Calculated properties

[r2SCAN + T-matrix] zinc-blende GeSi (space group F-43m), Be on Ge's site, ordered model, charge -2 (remark: not checked against measurements; the real, disordered material conducts heat much less well): lowest resonant phonon-scattering frequency (sharp or broad, from the scattering phase shifts) = 4.8 THz
[r2SCAN + T-matrix] AlSb, Ni interstitial defect, neutral (remark: not checked against measurements): lowest resonant phonon-scattering frequency (sharp or broad, from the scattering phase shifts) = 1.8 THz
[r2SCAN + T-matrix] 4H-SiC (space group P63mc), Mo on Si's site, 4H polytype, quasi-cubic (k) Si site, charge +2 (remark: not checked against measurements; the defect's scattering is probably a little low; a charged defect's resonance can depend on the cell's size): lowest resonant phonon-scattering frequency (sharp or broad, from the scattering phase shifts) = 4.9 THz
[HSE06 (partly with r2SCAN force constants) + T-matrix] cubic diamond (C), La at a substitutional site, neutral, 1 unpaired electron (remark: not checked against measurements; leaves out scattering by the defect's spin or reorientation; rough, as its electronic state depends on the k-points; the force constants are rough): lowest resonant phonon-scattering frequency (sharp or broad, from the scattering phase shifts) = 4.5 THz
[r2SCAN + T-matrix] B3 AlP, O at the P position, charge +1, O relaxed off the site (remark: not checked against measurements; the defect's scattering is probably a little low; a charged defect's resonance can depend on the cell's size): lowest resonant phonon-scattering frequency (sharp or broad, from the scattering phase shifts) = 6.5 THz
[r2SCAN + T-matrix] InN, Mg at the In position, charge -1 (remark: not checked against measurements; the defect's scattering is probably a little low; a charged defect's resonance can depend on the cell's size): lowest resonant phonon-scattering frequency (sharp or broad, from the scattering phase shifts) = 5.0 THz
[HSE06 (partly with r2SCAN force constants) + T-matrix] m-HfO₂, As at the O position, threefold O site, charge +5, As relaxed off the site, like an interstitial beside a vacancy (remark: not checked against measurements; the defect's scattering is probably a little low; a charged defect's resonance can depend on the cell's size; the host's anharmonic force constants fit less well than usual): lowest resonant phonon-scattering frequency (sharp or broad, from the scattering phase shifts) = 1.9 THz
[HSE06 (partly with r2SCAN force constants) + T-matrix] AlN, C interstitial defect, charge -2 (remark: not checked against measurements; the defect's scattering is probably a little low; a charged defect's resonance can depend on the cell's size; from a small supercell, whose images affect the defect strongly): lowest resonant phonon-scattering frequency (sharp or broad, from the scattering phase shifts) = 5.7 THz
[PBEsol (partly with r2SCAN force constants) + T-matrix] AlAs, O interstitial defect, charge -2 (remark: not checked against measurements; the defect's scattering is probably a little low; a charged defect's resonance can depend on the cell's size): lowest resonant phonon-scattering frequency (sharp or broad, from the scattering phase shifts) = 3.4 THz